Formula, Symmetry, System, Functional, Remark, Result
gaseous BCl(OEt), -, name: chloro(ethoxo)boron, binary-encounter-Bethe (BEB) theory on G0W0 levels//ωB97X-D3(BJ), not checked against measurements, total electron impact ionisation cross-section at 10 eV 0.158 Å²; total electron impact ionisation cross-section at 12 eV 0.376 Å²; total electron impact ionisation cross-section at 15 eV 1.44 Å²; total electron impact ionisation cross-section at 20 eV 4.14 Å²; total electron impact ionisation cross-section at 30 eV 8.17 Å²; total electron impact ionisation cross-section at 50 eV 11.6 Å²
amorphous InGaZnO4, -, "reaction Zn-O + NH3 → Zn-NH2 + H-O of one molecule with one Zn-O bond, at one 1.95 Å bond picked for a low transition state and for a low product, with the attacked Zn bonded to 4 O, and the leaving O to 2 Zn, 1 Ga and 1 In at angles of 90°, 104° and 157° to the bond", transition-state theory on r2SCAN+rVV10, "not checked against measurements; a learned potential made the glass; other bonds change too; the search is unsure in glasses with a metal; includes the molecule's move from another atom, where it may react more easily; rough, as the saddle's unstable mode wasn't resolved; the attacked bond doesn't fully break; a higher saddle may lie on the way; no tunnelling or back reaction", log10 of the first-order rate constant in s⁻¹ at 400 °C for a molecule adjacent to the bond 7.0; log10 of the first-order rate constant in s⁻¹ at 900 °C for a molecule adjacent to the bond 9.6
zinc-blende InSb, F-43m, Au on In's site, r2SCAN+rVV10, this charge state isn't settled, Bader charge on Au for defect charge state q = 0 -0.56 e
hydroxyl-covered monoclinic ZrO2(001) with a bridging OH density of 7.5 × 10¹⁴ cm⁻², -, "N atom (in C6H18HfN3; bonded to 2 C and Hf; one of 2 alike) of the adsorbed product of the step O-H* + Hf(NMe2)4 → O-Hf(NMe2)3* + HNMe2, coverage 0.93 per nm²", r2SCAN ΔSCF on r2SCAN+rVV10 geometries, "its lab check passed, but had no case like this; the product may have lower forms", "N 1s binding energy (referenced to the vacuum level of the adsorbate-free surface, calibrated to one measured line) 402.28 eV"
amorphous 3:2:1 indium-gallium-zinc oxide, -, "Ga atom (bonded to 4 O; to 5 O without the defect; 2.28 Å from the defect) at an O vacancy (charge +2; the missing O was bonded to 1 In, 1 Ga and 2 Zn; nearest metals Ga at 2.3 Å, Zn at 2.3 Å, Zn at 2.5 Å, In at 2.6 Å and Zn at 3.1 Å)", HSE06 on r2SCAN geometries, such values missed their lab check; a learned potential made the glass, ⁷¹Ga quadrupolar coupling constant C_Q -19.8 MHz
amorphous Ga-Zn oxide (Ga:Zn = 1:2), -, "Zn atom (bonded to 4 O; 3.32 Å from the defect) at an O vacancy holding one H (charge -1; as H on metal; the missing O was bonded to 3 Ga; nearest metals Ga at 1.5 Å, Ga at 1.9 Å, Ga at 2.0 Å, Zn at 2.5 Å and Zn at 3.4 Å)", HSE06 on r2SCAN geometries, "such values missed their lab check; a learned potential made the glass; it may ionize in a larger cell; metals trap two of the electrons, and in HSE06 such forms are almost never as stable as charge +1", ⁶⁷Zn quadrupolar coupling constant C_Q 18.0 MHz
monoclinic hafnium oxide, -, "S_{O}-Ba_{Hf} complex, in its lowest form at each charge", DD-r2SCAN, not checked against measurements, "algebraically smallest eigenvalue of P_ij, the elastic dipole tensor, in the -2 charge state with E_F at the valence-band edge (positive if the crystal expands) 16.3 eV; elastic dipole tensor, middle principal component, q = -2, E_F at VBM, positive if the defect expands the lattice 40.7 eV; maximum eigenvalue of the elastic dipole tensor P_ij for q = -2 and E_F = E_VBM (positive = expansive) 51.0 eV"
α-Al2O3, R-3c, "La on Al's site next to interstitial O, charge -1, spin 1/2, about C1 symmetry, nucleus: O with 2 Al at 1.85 Å, 1 O at 1.87 Å and 1 La at 2.44 Å, part of the defect and with the most spin", DFT-HSE06, this charge is never the stable one, Fermi contact hyperfine coupling a_iso of ¹⁷O -66.9 MHz; ¹⁷O dipolar hyperfine coupling T (A∥ = a_iso + 2T) -88.8 MHz; C_Q(¹⁷O) -6.42 MHz; quadrupole asymmetry parameter 0.50; N↑ − N↓ in the atom's Voronoi cell 0.500 electrons; PAW-sphere s spin population of the atom 0.011 electrons
gas-phase dissociation InMe(NEt2) → In(NEt2) + CH3, -, -, CCSD(T)//ωB97X-D3(BJ), not checked against measurements, 0 K bond dissociation energy 0.72 eV
"near-interface Ga vacancy, SiO2 on the polar faces of Al0.25Ga0.75N", -, "5.8 Å into the Al0.25Ga0.75N from interface 1, the metal face, (0001), of Al0.25Ga0.75N against SiO2, at a site bonded to 4 N", DFT-HSE06, one site in one model; a metastable level; a broken-symmetry spin state; this method missed its lab check; includes rebonding, "trap energy E_T − E_v in Al0.25Ga0.75N band-edge reference, vertical transition +1 → 0 1.23 eV; E_rel (q: +1 → 0, after the vertical transition) 0.59 eV; ΔQ (+1/0) 8.4 amu^½ Å"
amorphous SiO2 bearing 2.1 trimethylsiloxy (OSiMe3) groups and 2.1 OH per nm², -, "surface O atom (bonded to Si, and to Hf of the adsorbate; 3.2 Å below the adsorbate-free surface's top heavy atom) beside reacted Hf(OMe)4 (turned into C4H13HfO4 (with H from the slab, on O)), coverage 0.69 per nm²", r2SCAN on r2SCAN+rVV10 geometries, "one small patch, and a learned potential made the glass; the surface is metastable, as it has a lower form; other products may be lower", "Bader effective charge of oxygen in the ground state -1.52 e; O Bader charge (core-hole state, incl. hole charge) -0.86 e"
an O vacancy with added 2 F near the interface of amorphous La2O3 on amorphous SiO2, -, 1.8 Å into the amorphous La2O3 from interface 1, HISS, one site in one model; the defect moves or rebonds away from this site; a lower structure may be missing; includes a wider rearrangement of the stack; not checked against measurements, "reaction energy for defect passivation using F2 molecules as source or sink of atoms, Fermi level at the middle of the amorphous La2O3 band gap (exothermic negative) -8.71 eV; passivation energy, 2 HF in and H2 out, exothermic < 0, Fermi level at amorphous La2O3 mid-gap -2.63 eV"
HfZrO4, Pc, "C on O's site next to La on Zr's site, polar orthorhombic phase, Hf and Zr in alternate (001) planes, charge -1, on the O site with 2 Hf at 2.13 to 2.25 Å and 2 Zr at 2.13 to 2.26 Å, atom: C with 1 O at 1.57 Å, 2 Hf at 2.12 to 2.36 Å, 1 Zr at 2.13 Å and 1 La at 2.47 Å, part of the defect", HSE06 ΔSCF on r2SCAN geometries, such values missed their lab check, ΔE_B(C 1s) relative to C_O (q = -2) 2.66 eV
Si(111) covered by 1 ML Cl (one per top Si atom), -, "etch step (*Si)3SiCl + Br(g) → (*Si)2SiBrCl + *Si• (Br• breaking the Si-Si back bond), 1.15 nm² cell", HSE06-D3(BJ)//r2SCAN+rVV10 with a CCSD(T) cluster correction, not checked against measurements; without the halogen atom's spin-orbit coupling, energy of adsorption before the reaction step (negative if bound) -0.16 eV; E(product) − E(separated reactants) 0.58 eV
amorphous 5:1:6 indium-gallium-zinc oxide, -, "Zn atom (bonded to 4 O; 2.75 Å from the defect) at an O vacancy holding two H (charge +2; as one H on metal and a hydroxyl; the missing O was bonded to 2 In and 1 Ga; nearest metals Ga at 1.8 Å, In at 2.3 Å, In at 2.4 Å, Zn at 3.4 Å and Zn at 3.7 Å)", DFT-r2SCAN, "not checked against measurements; a learned potential made the glass; without the cell's charged background, about 0.2 eV higher per unit of positive charge; with the core hole its sign may differ", initial-state Zn 1s binding energy relative to the average for zinc in the defect-free film -0.14 eV; initial-state Zn 1s core-level binding energy shift relative to the same atom in the defect-free structure -0.23 eV
aluminum nitride (AlN), -, "N_{i}-N_{i} complex, charge -1, spin 1/2, about C1 symmetry, nucleus: Al with 5 N at 1.93 to 2.04 Å, 2.04 Å from the atom with the most spin", PBEsol on HSE06 geometries, -, ²⁷Al quadrupolar coupling constant -1.75 MHz; N↑ − N↓ in the atom's Voronoi cell 0.017 electrons